Simulation summary

| compound | symmetry | case | theory | result | measured |
|---|---|---|---|---|---|
| C16H11ClO | P1 | - | r2SCAN+D3(BJ) | hole eff. mass (directional harmonic avg.) 2.604 m_e | - |
| Cs2LiYI6 | Fm-3m | +2% [110] uniaxial strain | HSE06 | volumetric mass density 4.249 g/cm^3; ⟨dNN⟩ 3.243 angstrom; shortest Y–neighbor distance in the first coordination shell 3.009 angstrom; distance from Y to its farthest first-shell neighbor 3.017 angstrom; ⟨ε⊥⟩ -0.541 % | - |
| CrVO4-type GaPO4 | Cmcm | on the lattice of AlPO4 | r²SCAN | Debye temperature (elastic) 718.6 K | - |
| MoCr2InB4 | Pmmm | - | PET-OMat-S (machine-learned potential) | incompressibility 185 GPa | - |
| chalcopyrite ZnSnSb2 | - | -1.5% [100] uniaxial strain | HSE06 | calculated band-gap energy 0.45 eV | unstrained ZnSnSb2 (chalcopyrite, I-42d): band gap 0.4 eV (298 K) |
| C12H12O4 | C2/m | at a pressure of 1.5 GPa | r2SCAN+D3(BJ) | lowest optical-branch frequency at the BZ center (negative for an imaginary mode) 36.91 cm^-1 | - |
| WTa3S8 | P-6m2 | - | LDA | calculated band-gap energy 0.00 eV | - |
| AgCd2GaS2Se2 | Cm | - | r²SCAN | calculated minimum direct energy gap 0.385 eV | - |
| Ti2PtSe6 | C2/m | at a pressure of 3 GPa | LDA | D(E) averaged from about 0.2 eV below to about 0.2 eV above EF 0.279 states/eV per atom | - |
| Zr3NiO | Cmcm | +1% axial strain along [100] at fixed cross-section | PBEsol | calculated band-gap energy 0.00 eV | - |
| Co3PtCu | R3m | - | SevenNet-0 (machine-learned potential) | ΔEf 0.10 eV atom⁻¹ | - |
| CaPt2Au4 | I4/mmm | +2.4% [110] uniaxial strain | r²SCAN | D(E) averaged from about 0.2 eV below to about 0.2 eV above EF 0.384 states/eV per atom; strain energy Es 4.921 meV/atom; σ (uniaxial, tension positive) 3.422 GPa | - |
| Y2CoPt | P4/mmm | - | r²SCAN | incompressibility 96 GPa | - |
| Ti2Nb3Ru5 | P4/mmm | at a pressure of 2.5 GPa | r²SCAN | average volume per atom 15.0 Å³/atom | - |
| SrMnNiGe2 | F222 | F222 ordering | r²SCAN | calculated band-gap energy 0.00 eV | - |
| TaCoNi2Al4 | P4/mmm | - | PET-OMat-S (machine-learned potential) | isotropic shear modulus μ (Hill approximation) 66.82 GPa; VRH Young's modulus 174.2 GPa; elastic constant C11 245.7 GPa; elastic constant C12 86.82 GPa; elastic constant C13 119.0 GPa; elastic constant C33 190.2 GPa | - |